Simulation summary

HSE06 gives a dangling bond on an As atom bonded to one Al, one Ga and one In, near the interface of Al2O3 with As-terminated In0.5Ga0.5As(001) (1.0 Å into the In0.5Ga0.5As from interface 2, the lower As-terminated (001) face of In0.5Ga0.5As against Al2O3, total charge +1, reaction: As-H → bare As + H in a nearby bond) (remark: one path at one site in one model; the bonds that change differ from those named; an end point may not be fully relaxed; the products have a lower arrangement; not checked against measurements) an energy of the final state relative to the neutral passivated site alone and a hole at the valence edge of In0.5Ga0.5As of 0.76 eV. rev-vdW-DF2 predicts that gaseous Al2(mmp)2Cl4 (from the crystal with space group P21/c, 2 formula units per primitive cell, hypothetical packing copied from the Ga analogue) has a dipole moment of 0.00 D, a mean Al-Cl bond length of 2.158 Å and a mean Al-O bond length of 1.929 Å. harmonic transition-state theory on RPBE//rev-vdW-DF2 predicts that the reaction Ru(C2H5)Cp(CO)2* → Ru(CH3CH)Cp(CO)2* + H* on Ru(0001) precovered with 1.9 (Cp) per nm² (1.59 nm² cell) (remark: may be too fast, as any rise to the separated fragments isn't counted; the reactant is unbound in this method, so this means little) has a log10 of the forward rate constant in s⁻¹ (200 °C) of 7.3, a log10 of the forward rate constant in s⁻¹ (300 °C) of 8.4 and a log10 of the forward rate constant in s⁻¹ (400 °C) of 9.1. TASK gives O interstitial near the amorphous HfO$_2$/amorphous InGaZnO$_4$ interface (3.9 Å into the amorphous HfO2 from interface 1, bonded to 3 Hf + 1 O at charge +2, bonded to 3 Hf at charge -2) (remark: one site in one model; a metastable level in HSE06; the glass itself may hold the carrier; not converged with the cell's size; the same calculation in HSE06 missed its lab check) a transition level above valence band of amorphous InGaZnO4 (+1/0) of 0.87 eV and a transition level above valence band of amorphous InGaZnO4 (0/-1) of 1.92 eV. PBEsol ΔSCF on r2SCAN geometries predicts that a Cl atom occupying an As lattice site in GaAs (charge 0, atom: Cl with 4 Ga at 2.41 to 2.98 Å, part of the defect) (remark: such values missed their lab check, which had only other elements; one k-point can split like atoms by about 0.3 eV) has a core-level Cl 2p binding-energy shift (relative to Cl on As's site at charge +2) of -0.81 eV. r2SCAN+rVV10 gives barium-doped tetragonal ZrO$_2$ (space group P42/nmc) with Ba on 3.12% of its cation sites and compensating vacancies on 1.56% of its O sites (clamped to the polar phase's (111) plane at -3% biaxial strain, in its own lowest orientation, one quasi-random Zr31BaO63 cell) (remark: this method missed its lab check; the tetragonal cell is distorted, and is tetragonal only on average) a mean static permittivity (at fixed strain) of 38.8, a static permittivity normal to the film (at fixed strain, with its fourfold axis at about 55° to the film's normal) of 53.5, a lowest principal static permittivity (at fixed strain) of 18.2, a middle principal static permittivity (at fixed strain) of 31.4 and a highest principal static permittivity (at fixed strain) of 67.0. RPBE//r2SCAN+rVV10 predicts that the reaction N-SiH2(NHtBu)* + NH3 → N-SiH2(NH2)* + tBuNH2 (co-reactant's ligand exchange; following N-H* + SiH2(NHtBu)2 → N-SiH2(NHtBu)* + tBuNH2; the grafted Si is bonded to one NH of the surface) on β-Si$_3$N$_4$(0001) surface with 6.0 NH$_2$/nm² and 6.0 NH/nm² (1.50 nm² cell) (remark: not checked against measurements) has an adsorption energy before reaction (negative if bound) of 0.06 eV, a reaction energy (from the separated reactants to the separated products) of -0.21 eV, a reaction energy (from the separated reactants to the adsorbed products, before desorption) of -0.16 eV and a desorption energy of the gaseous product of -0.05 eV. PBEsol + defect scattering theory gives a Co atom occupying a Pt lattice site in PtSi in Pnma (remark: not checked against measurements; the crystal distorts easily, so it may depend on the cell; spin-orbit coupling would change it) a residual resistivity in the dilute limit (averaged over directions) of 1.19 μΩ cm per at.%, a residual resistivity in the dilute limit (along a) of 1.33 μΩ cm per at.%, a residual resistivity in the dilute limit (along b) of 1.01 μΩ cm per at.% and a residual resistivity in the dilute limit (along c) of 1.22 μΩ cm per at.%.